Calculated properties

compound	symmetry	system	method	smallest eigenvalue of the on-site force-constant matrix of N [eV/Å²]	on-site IFC of N (intermediate axis) [eV/Å²]	on-site spring constant k_max of nitrogen in the direction of greatest stiffness [eV/Å²]
C	Fd-3m	N on C's site, charge -1	r2SCAN	24.6	53.3	53.3
alpha-Al2O3	R-3c	N on O's site, charge -1	PBEsol	15.3	29.2	36.7
magnesium monoxide (MgO)	Fm-3m	N_O center, zero net charge, N↑ − N↓ = 1	r2SCAN	12.8	14.7	14.7